According to RPBE on r2SCAN+rVV10 geometries, a shorted FeCAP made of (001)-oriented Pca21 ZrO2 and Mo(110) electrodes (8 cation planes thick, bcc Mo strained to fit the film, abrupt single-domain model, polarization counted from cubic fluorite, with 1/2 O removed and 1/2 F added for each outermost cation at its top interface) (remark: not checked against measurements; such voltages were far off in lab checks, mostly with the wrong sign) has a built-in voltage (top electron barrier minus bottom, at zero displacement field) of 0.06 V.
According to TASK on r2SCAN+rVV10 geometries, a polar orthorhombic Hf0.5Zr0.5O2(001) thin film (space group Pca2_1) with silicon-terminated CoSi2(001) top and bottom electrodes shorted together (8 cation planes thick, ordered alloy, fluorite-type CoSi2 strained to fit the film, abrupt single-domain model, polarization counted from cubic fluorite, with 1 O added for each outermost cation at its top interface) (remark: not checked against measurements; the electrode is strained by up to 5.1%; an electrode reconstructed; such voltages were far off in lab checks, mostly with the wrong sign) has a built-in voltage (top electron barrier minus bottom, at zero displacement field) of -0.23 V.
At the PBEsol on r2SCAN+rVV10 geometries level, a shorted FeCAP made of (001)-oriented Pca21 HfO2 and W(110) electrodes (8 cation planes thick, bcc W strained to fit the film, abrupt single-domain model, polarization counted from cubic fluorite, with 1/2 O added and 1/2 H added for each outermost cation at its top interface) (remark: not checked against measurements; such voltages were far off in lab checks, mostly with the wrong sign) shows a built-in voltage (top electron barrier minus bottom, at zero displacement field) of -0.03 V.
According to TASK on r2SCAN+rVV10 geometries, the W(110)/wz-Al0.67Sc0.33N(0001)/W(110) heterostructure under short-circuit conditions (8 cation planes thick, ordered alloy with zigzag chains of the rarer cation, bcc W strained to fit the film, abrupt single-domain model, with 1/3 N removed for each outermost cation at its top interface) (remark: not checked against measurements; such voltages were far off in lab checks, mostly with the wrong sign) has a built-in voltage (top electron barrier minus bottom, at zero displacement field) of -0.22 V.
According to r2SCAN+rVV10, an MFM capacitor at 0 V (ferroelectric: tetragonal P4mm PbTiO3 (001), both electrodes: Pt (001)) (PbO-terminated, 17 cation planes thick, fcc Pt electrodes lattice-matched to the film, sharp monodomain model, top interface's terminal cations fully replaced by Ba) (remark: not checked against measurements; carriers spilled into the film in r2SCAN+rVV10, so barriers and fields reflect a pinned band edge, not the interface; such voltages were far off in lab checks, mostly with the wrong sign) has a built-in voltage (top electron barrier minus bottom, at zero displacement field) of -0.40 V.
According to TASK on r2SCAN+rVV10 geometries, (0001)-oriented wurtzite Al0.67Sc0.33N between short-circuited titanium-terminated TiN(111) electrodes (8 cation planes thick, ordered alloy with zigzag chains of the rarer cation, rock-salt TiN strained to fit the film, single domain, with 1/3 F added for each outermost cation at its top interface) (remark: not checked against measurements; the electrode is strained by up to 5.6%; an interface reacted; a band edge is near the Fermi level in r2SCAN+rVV10, so carriers may spill into the film; such voltages were far off in lab checks, mostly with the wrong sign) has a built-in voltage (top electron barrier minus bottom, at zero displacement field) of -0.34 V.